Simulation summary

According to PBEsol ΔSCF on r²SCAN+rVV10 geometries, an F atom (in F5W; bonded to W) of the adsorbed product of the step WF6 → WF5* + F* on bare Co(0001) (coverage 1.19 per nm²) (remark: not checked against measurements; the product may have lower forms) has a F 1s binding energy shift relative to F bonded to W in gas-phase WF6 (work function of the adsorbate-free surface added) of -3.85 eV.
At the HSE06 ΔSCF on r²SCAN+rVV10 geometries level, an F atom (bonded to Si, and to Hf of the surface) of intact adsorbed SiF4 on F-terminated m-HfO2(-111) (18.3 F nm⁻²) (0.76 nm⁻² coverage) (remark: not checked against measurements; the surface is metastable, as it has a lower form) shows a F 1s binding energy minus that of F bonded to Si in gaseous SiF4 of -0.18 eV.